Calculated properties

Within PBEsol, CaAsH [No. 160] is found to have a formation energy per atom of -0.70 eV per atom.